Computed values

formula; symmetry; method; result
monoclinic CoLi2MnO8P2; P2_1/m; r²SCAN+U; "3d orbital population per Co atom (occupied states) 7.2; occupied Co 3d band center relative to the valence band maximum -2.90 eV; 3d orbital population per Mn atom (occupied states) 5.2; occupied Mn 3d band center relative to the valence band maximum -1.99 eV; 3p orbital population per P atom (occupied states) 1.1; occupied P 3p band center relative to the valence band maximum -6.35 eV"
orthorhombic CuLa2Rh2; Immm; r²SCAN; "5d orbital population per La atom (occupied states) 2.2; barycentre of the filled part of the La 5d band referenced to the Fermi energy -2.53 eV; 4f orbital population per La atom (occupied states) 0.2; barycentre of the filled part of the La 4f band referenced to the Fermi energy -2.10 eV; 4d orbital population per Rh atom (occupied states) 8.4; barycentre of the filled part of the Rh 4d band referenced to the Fermi energy -2.46 eV"
PbFeO4; P2/c; r²SCAN+U; "6s orbital population per Pb atom (occupied states) 0.9; occupied Pb 6s band center relative to the valence band maximum -7.30 eV; 6p orbital population per Pb atom (occupied states) 0.8; occupied Pb 6p band center relative to the valence band maximum -3.84 eV; 3d orbital population per Fe atom (occupied states) 5.6; occupied Fe 3d band center relative to the valence band maximum -5.55 eV"
monoclinic C3Cu3Mo4Sc2; C2/c; r²SCAN; "3d orbital population per Sc atom (occupied states) 1.8; barycentre of the filled part of the Sc 3d band referenced to the Fermi energy -2.46 eV; 4d orbital population per Mo atom (occupied states) 5.2; barycentre of the filled part of the Mo 4d band referenced to the Fermi energy -3.28 eV; 3d orbital population per Cu atom (occupied states) 9.7; barycentre of the filled part of the Cu 3d band referenced to the Fermi energy -2.97 eV"
C6H16CaN14O10; P-1; r²SCAN+rVV10; "2p orbital population per C atom (occupied states) 1.9; occupied C 2p band center relative to the valence band maximum -5.93 eV; 2p orbital population per O atom (occupied states) 4.9; occupied O 2p band center relative to the valence band maximum -3.93 eV; 2p orbital population per N atom (occupied states) 3.3; occupied N 2p band center relative to the valence band maximum -4.00 eV"
monoclinic ordered YGe0.5Si0.5; P2_1/m; r²SCAN; "3p orbital population per Si atom (occupied states) 2.9; barycentre of the filled part of the Si 3p band referenced to the Fermi energy -2.88 eV"
orthorhombic La2Ni2Rh; Immm; r²SCAN; "5d orbital population per La atom (occupied states) 2.4; barycentre of the filled part of the La 5d band referenced to the Fermi energy -2.40 eV; 4f orbital population per La atom (occupied states) 0.2; barycentre of the filled part of the La 4f band referenced to the Fermi energy -1.79 eV; 3d orbital population per Ni atom (occupied states) 8.8; barycentre of the filled part of the Ni 3d band referenced to the Fermi energy -1.76 eV"
C19H13BrO3S; P-1; r²SCAN+rVV10; "3p orbital population per S atom (occupied states) 1.6; occupied S 3p band center relative to the valence band maximum -7.77 eV; 4p orbital population per Br atom (occupied states) 5.1; occupied Br 4p band center relative to the valence band maximum -2.85 eV"
monoclinic GeNiSiZr2; C2/m; r²SCAN; "4d orbital population per Zr atom (occupied states) 3.2; barycentre of the filled part of the Zr 4d band referenced to the Fermi energy -2.31 eV; 3d orbital population per Ni atom (occupied states) 8.9; barycentre of the filled part of the Ni 3d band referenced to the Fermi energy -2.44 eV; 4s orbital population per Ge atom (occupied states) 1.3; barycentre of the filled part of the Ge 4s band referenced to the Fermi energy -9.38 eV"
rhombohedral F12PbRb6; R-3; r²SCAN; "4p orbital population per Rb atom (occupied states) 6.0; barycentre of the filled part of the Rb 4p band referenced to the Fermi energy -7.96 eV; 6s orbital population per Pb atom (occupied states) 0.8; barycentre of the filled part of the Pb 6s band referenced to the Fermi energy -7.51 eV; 6p orbital population per Pb atom (occupied states) 0.7; barycentre of the filled part of the Pb 6p band referenced to the Fermi energy -4.36 eV"
tetragonal Al3FePt12; P4/mmm; r²SCAN; "3d orbital population per Fe atom (occupied states) 6.4; barycentre of the filled part of the Fe 3d band referenced to the Fermi energy -4.13 eV; 5d orbital population per Pt atom (occupied states) 8.9; barycentre of the filled part of the Pt 5d band referenced to the Fermi energy -3.64 eV; 3p orbital population per Al atom (occupied states) 2.1; barycentre of the filled part of the Al 3p band referenced to the Fermi energy -5.07 eV"
monoclinic Br6IrNa3; P2_1/c; r²SCAN+rVV10; "5d orbital population per Ir atom (occupied states) 7.6; occupied Ir 5d band center relative to the valence band maximum -2.16 eV; 4p orbital population per Br atom (occupied states) 5.5; occupied Br 4p band center relative to the valence band maximum -2.63 eV"
tetragonal At2Cl4Cs2Pd; I4/mmm; r²SCAN+rVV10; "5p orbital population per Cs atom (occupied states) 6.0; occupied Cs 5p band center relative to the valence band maximum -7.36 eV; 4d orbital population per Pd atom (occupied states) 8.7; occupied Pd 4d band center relative to the valence band maximum -2.80 eV; 6p orbital population per At atom (occupied states) 5.0; occupied At 6p band center relative to the valence band maximum -1.49 eV"
tetragonal ordered YNi2Ga1.5Al0.5; P-4m2; r²SCAN; "4d orbital population per Y atom (occupied states) 2.0; barycentre of the filled part of the Y 4d band referenced to the Fermi energy -2.53 eV; 3d orbital population per Ni atom (occupied states) 8.9; barycentre of the filled part of the Ni 3d band referenced to the Fermi energy -2.00 eV; 4s orbital population per Ga atom (occupied states) 1.2; barycentre of the filled part of the Ga 4s band referenced to the Fermi energy -6.92 eV"
orthorhombic B7Fe2; Pbam; r²SCAN; "3d orbital population per Fe atom (occupied states) 6.8; barycentre of the filled part of the Fe 3d band referenced to the Fermi energy -2.93 eV; 2p orbital population per B atom (occupied states) 2.5; barycentre of the filled part of the B 2p band referenced to the Fermi energy -6.25 eV"
orthorhombic AsLa3Te6; Cmc2_1; r²SCAN+rVV10; "4p orbital population per As atom (occupied states) 2.9; occupied As 4p band center relative to the valence band maximum -3.83 eV; 5s orbital population per Te atom (occupied states) 1.7; occupied Te 5s band center relative to the valence band maximum -10.32 eV; 5p orbital population per Te atom (occupied states) 4.5; occupied Te 5p band center relative to the valence band maximum -1.91 eV"